DFT results

rhombohedral Mo3Cr3Ge2 (R32, #155) by DFT-r2SCAN → crystallographic density Dx 9.070 g/cm³, average distance from each atom to its closest neighbor 2.436 angstrom, lattice parameter a 6.739 angstrom, length of lattice vector c 8.228 angstrom, average distance between Cr and its 14 nearest neighbours 2.763 angstrom, average distance between Mo and its 14 nearest neighbours 2.770 angstrom
CaMgP2Te3Se3 (P1) by HSE06+D3 → crystallographic density Dx 4.246 g/cm³, average distance from each atom to its closest neighbor 2.395 angstrom, lattice parameter a 6.740 angstrom, unit-cell edge length b 6.855 angstrom, length of lattice vector c 8.125 angstrom, mean Se NN distance 2.198 angstrom
Ir6Zn3Al2Ga (Cmmm) by DFT-r2SCAN → crystallographic density Dx 15.10 g/cm³, average distance from each atom to its closest neighbor 2.583 angstrom, lattice parameter a 4.238 angstrom, unit-cell edge length b 12.72 angstrom, length of lattice vector c 6.012 angstrom, average distance between Al and its 8 nearest neighbours 2.581 angstrom
orthorhombic Cu2InAl3 (Fmm2, #42) by DFT-r2SCAN → crystallographic density Dx 5.693 g/cm³, average distance from each atom to its closest neighbor 2.564 angstrom, lattice parameter a 4.957 angstrom, unit-cell edge length b 8.780 angstrom, length of lattice vector c 8.656 angstrom, average distance between Al and its 15 nearest neighbours 2.995 angstrom
orthorhombic Bi2In2Zr3Hf5 (Imm2, #44) by DFT-r2SCAN → crystallographic density Dx 11.16 g/cm³, average distance from each atom to its closest neighbor 3.068 angstrom, lattice parameter a 5.246 angstrom, unit-cell edge length b 10.45 angstrom, length of lattice vector c 9.851 angstrom, average distance between Hf and its 14 nearest neighbours 3.293 angstrom
Cs4Pb2Cl4IBr3 (Amm2) by DFT-HSE06 → crystallographic density Dx 4.012 g/cm³, average distance from each atom to its closest neighbor 3.145 angstrom, lattice parameter a 8.049 angstrom, unit-cell edge length b 8.051 angstrom, length of lattice vector c 18.58 angstrom, mean Br NN distance 3.005 angstrom
orthorhombic BiSc5Sb3Te (Cmcm, #63) by DFT-r2SCAN → crystallographic density Dx 5.951 g/cm³, average distance from each atom to its closest neighbor 2.937 angstrom, lattice parameter a 5.914 angstrom, unit-cell edge length b 29.57 angstrom, length of lattice vector c 5.914 angstrom, average distance between Bi and its 6 nearest neighbours 2.966 angstrom
triclinic Sc2InLa5O12 (P1, #1) by DFT-HSE06 → crystallographic density Dx 5.746 g/cm³, average distance from each atom to its closest neighbor 2.196 angstrom, lattice parameter a 6.758 angstrom, unit-cell edge length b 6.834 angstrom, length of lattice vector c 6.848 angstrom, average distance between In and its 6 nearest neighbours 2.261 angstrom
tetragonal AuCuKRbCl2Br4 (I-4m2, #119) by DFT-HSE06 → crystallographic density Dx 4.118 g/cm³, average distance from each atom to its closest neighbor 2.639 angstrom, average distance between Rb and its 12 nearest neighbours 3.828 angstrom, average distance between K and its 12 nearest neighbours 3.828 angstrom
Co2Ni2CuRu2 (Pm) by DFT-PBEsol → crystallographic density Dx 10.31 g/cm³, average distance from each atom to its closest neighbor 2.468 angstrom, lattice parameter a 4.434 angstrom, unit-cell edge length b 2.542 angstrom, length of lattice vector c 14.38 angstrom, lattice parameter β (conventional cell) 95.15 deg
Fe12Co3Ni (Pm-3m) by DFT-PBEsol → crystallographic density Dx 8.540 g/cm³, average distance from each atom to its closest neighbor 2.421 angstrom, lattice parameter a 5.605 angstrom, average distance between Co and its 8 nearest neighbours 2.423 angstrom, average distance between Ni and its 8 nearest neighbours 2.439 angstrom
orthorhombic Ni2Cu2IrTa (Imm2, #44) by DFT-r2SCAN → crystallographic density Dx 13.98 g/cm³, average distance from each atom to its closest neighbor 2.466 angstrom, lattice parameter a 4.685 angstrom, unit-cell edge length b 4.720 angstrom, length of lattice vector c 6.637 angstrom, average distance between Cu and its 6 nearest neighbours 2.347 angstrom
Ti3Nb3Rh4Cu4Al2 (Fmm2) by DFT-r2SCAN → crystallographic density Dx 8.047 g/cm³, average distance from each atom to its closest neighbor 2.535 angstrom, lattice parameter a 8.540 angstrom, unit-cell edge length b 8.756 angstrom, length of lattice vector c 12.61 angstrom, average distance between Ti and its 4 nearest neighbours 2.619 angstrom
Na3LiC4N4 (Pm) by DFT-PBEsol → crystallographic density Dx 1.038 g/cm³, average distance from each atom to its closest neighbor 1.561 angstrom, lattice parameter a 7.484 angstrom, unit-cell edge length b 4.063 angstrom, length of lattice vector c 9.471 angstrom, lattice parameter β (conventional cell) 91.99 deg
monoclinic BiAs5Sb2Se4Te8 (Pm, #6) by HSE06+D3 → crystallographic density Dx 6.300 g/cm³, average distance from each atom to its closest neighbor 2.691 angstrom, lattice parameter a 7.162 angstrom, unit-cell edge length b 4.018 angstrom, length of lattice vector c 20.03 angstrom, lattice parameter β (conventional cell) 98.31 deg
tetragonal W2Mo2TiHfO18 (I4mm, #107) by DFT-r2SCAN → crystallographic density Dx 5.090 g/cm³, average distance from each atom to its closest neighbor 1.851 angstrom, average distance between Ti and its 5 nearest neighbours 1.860 angstrom, average distance between Hf and its 5 nearest neighbours 2.031 angstrom